formula, space group, case, method, remark, result
a-InGaZnO (In:Ga:Zn = 3:2:1), -, "O atom (bonded to 1 In and 2 Ga at 1.83 to 2.10 Å), melt-quench model no. 4, without defects", HSE06 on r²SCAN geometries, such values missed their lab check; a learned potential made the glass, ¹⁷O C_Q 5.03 MHz
Sn at an Zr site in a-ZrB2, -, unweighted average over sites, r2SCAN meta-GGA, not checked against measurements; a learned potential made the glass; some hops end in hardly any well; sites were chosen for an easy hop of the host's atom, Em (hop into adjacent Zr vacancy) 0.72 eV
single Ni atom adsorbed on monolayer 1T-HfSe2, -, -, r²SCAN+rVV10, this method missed its lab check on barriers, lowest hopping diffusion barrier 0.965 eV
low quartz (SiO2), -, "sodium–gallium defect pair (Na_i–Ga_Si), ground-state structure at each charge state q", r2SCAN meta-GGA, not checked against measurements, lowest principal elastic dipole moment at charge 0 (positive sign: defect expands the lattice) 2.9 eV; intermediate eigenvalue of the elastic dipole tensor in charge state 0 (positive for lattice expansion) 4.4 eV; largest principal value of the elastic dipole tensor in charge state 0 (positive for lattice expansion) 10.4 eV
hexagonal La2O3, "P-3m1, no. 164", "cobalt incorporated on the lanthanum sublattice, spin state with total moment 5 μB for defect charge +1 and 4 μB for defect charge 0", r2SCAN meta-GGA, "the host also self-traps holes; such barriers missed their lab check, and real ones can be far lower", "ΔEb for hole capture, q = 0 (classical, from potential energy curves along the configuration coordinate) 0.00 eV; Marcus barrier height for hole trapping at the defect with charge 0 0.00 eV"
B4 ZnO, -, "technetium incorporated on the zinc sublattice, charge +2, spin 1/2, about Cs symmetry, nucleus: Tc with 5 O at 1.84 to 2.15 Å, part of the defect and with the most spin", r²SCAN on HSE06 geometries, the ground state is unsure, local spin population from Voronoi analysis 0.793 electrons
Si-rich a-SiN:H with 13 at.% H (Si52N56H16 model), -, "reaction Si-H + NH3 → Si-NH2 + H2 of one molecule with one Si-H bond, at one 1.49 Å bond picked as typical, with the attacked Si bonded to 1 H, 2 N and 1 Si, and the leaving H to 1 Si, before the molecule comes", r²SCAN+rVV10, the glass is a bond-switching model, Bader atomic charge Q of the attacked silicon centre 2.26 e; Bader charge on the leaving H atom -0.66 e
decomposition of surface-bound Si2H6 to surface-bound SiH3SiH2 and H on Si-terminated CoSi2(111) bearing a Cp precoverage of 2.7 per nm², -, simulation cell of 1.49 nm² in the surface plane, RPBE//rev-vdW-DF2, "the layer rearranges into a higher form than its reference, and a lower one may exist; the barrier may be far too high, as the path may not begin at the reactant's lowest pose; the search may have missed a lower arrangement of the layer; DFT didn't follow the whole path", activation barrier for the back reaction starting from separately adsorbed products 1.08 eV
Cl on N's site beside Cl on N's site in free-standing monolayer h-BN, -, -, rev-vdW-DF2, the same atoms are lower as another defect; the conduction band edge is a weakly bound state; an unsure charge correction; such values missed their lab check, Ec − ε(+2/+1) 5.42 eV; Ec − ε(-1/-2) -1.04 eV
antimonselite (Sb2Se3), -, "titanium incorporated on the antimony sublattice, 4c Wyckoff site, 5 Se neighbors, mean distance 2.84 Å", DD-RSH-CAM, a lower state may be missing; this method missed its lab check on levels, "spectral width of the emission at T = 300 K (e⁻ capture, initial q = +1) 0.33 eV"
oxygen vacancy (V_O) close to the interface between amorphous HfO2 and amorphous SiO2 (model 2), -, "1.2 Å into the amorphous SiO2 from interface 1, total charge 0, reaction: Si-Si + H2O → Si-OH + H-Si", HSE06 + transition-state theory with a kT/h prefactor, one path at one site in one model; not checked against measurements, log10 of the zero-point-energy-corrected forward reaction frequency in Hz (s⁻¹) at 125 °C -12.4; log10 of the zero-point-energy-corrected forward reaction frequency in Hz (s⁻¹) at 400 °C -1.8; zero-point-corrected log10 of the reverse reaction rate in s⁻¹ at 125 °C -14.2; zero-point-corrected log10 of the reverse reaction rate in s⁻¹ at 400 °C -2.9
protonolysis reaction Ta(CH3)Cl4(g) + HCl(g) → TaCl5(g) + CH4(g), -, -, PBE0-D3(BJ)//ωB97X-D3(BJ), the same calculation in ωB97M-V missed its lab check on activation energies, ΔH‡(298 K) relative to separated reactants on the singlet surface 18.1 kJ/mol
rhombohedral Bi2Te3, "R-3m, no. 166", platinum incorporated on the bismuth sublattice, r²SCAN+rVV10 with HSE06 band edges, this method missed its lab check, most positive stable charge state 1 e; minimum stable charge state -1 e
water attack facilitated by NH3(aq) on the SiN_x model cluster Si(NHSiH3)F2-NHSiH3 with rupture of the Si–N bond, -, "3 extra explicit H2O, [etchant] = 1 M, associative pathway", ωB97M-V/SMD//B3LYP-D4, "this method missed its lab check; in ωB97M-V/SMD it lies below a neighboring minimum, so is no barrier from that side", "G(TS3, H transfer) − G(isolated reactants) at 25 °C 9.5 kJ/mol; relative Gibbs energy of TS4 (Si-N bond breaking, 25 °C, separated reactants set to zero) 14.1 kJ/mol"
zinc blende GaAs, "F-43m, no. 216", "vacancy–carbon defect pair (V_As–C_As), charge -1, spin 1/2, about C1 symmetry, nucleus: Ga with 3 As at 2.50 to 2.65 Å and 1 Ga at 2.84 Å, 3.51 Å from the atom with the most spin", PBEsol on HSE06 geometries, this charge is never the stable one; the isotropic part lacks core polarization, ⁶⁹Ga isotropic hyperfine coupling 194 MHz; ⁶⁹Ga anisotropic hyperfine parameter b (A∥ = a + 2b) 6.67 MHz
acidic hydrolysis of Si(OH)2F-OH at the Si-O bond by H3O⁺ in aqueous solution, -, "3 extra explicit H2O, [etchant] = 1 M, associative pathway", r²SCAN-D4/SMD//B3LYP-D4, "this method missed its lab check; probably too high, as the hydronium must stay beside the bond", ΔG‡ at 25 °C (maximum rise in G from the reactants or any prior minimum) 59.9 kJ/mol; log10(k_Eyring/s⁻¹) per bond at 25 °C with 1 mol/L etchant 2.3